r2SCAN+rVV10 run on wz-AlN with a cation-site Gd concentration of 33.3%, (0001) film, +2% biaxial strain, one Al32Gd16N48 SQS, lowest-barrier unconstrained switching path found, 48 f.u. (remark: 4f levels left out) finished: volume per cation site (at the transition state) = 26.53 Å³, c/a ratio (at the transition state) = 1.536, theoretical band gap (at the transition state) = 2.7 eV
B2GP-PLYP-D3(BJ)//ωB97X-D3(BJ) run on the gas-phase dissociative electron attachment e⁻ + AlH2Me → AlHMe⁻ + H (remark: not checked against measurements) finished: thermochemical threshold energy at 0 K = 2.71 eV
B3LYP-D4/C-PCM run on intermediate in the aqueous oxidation of the Si-H bond of Si(SiH3)(SnH3)(OH)-H (a cluster model of SiGeSn) by peracetic acid, 3 further explicit waters, etchant at 1 mol/L, multistep oxidation; at this point: adduct finished: Si-H distance (bond to the leaving group) = 1.483 Å
r2SCAN run on amorphous In-Ga-Zn oxide (In:Ga:Zn = 10:1:1), O atom (bonded to 3 In and 1 Zn; 2.83 Å from the defect) at an O vacancy (charge +2; the missing O was bonded to 2 In and 1 Zn; nearest metals In at 2.1 Å, Zn at 2.2 Å, In at 2.6 Å, In at 3.3 Å and In at 3.4 Å) (remark: not checked against measurements; a learned potential made the glass; without the cell's charged background, about 0.2 eV higher per unit of positive charge; with the core hole its sign may differ) finished: initial-state O 1s binding-energy shift (relative to its element's mean in the defect-free film) = -0.05 eV, initial-state O 1s binding-energy shift (relative to the same atom without the defect) = 0.39 eV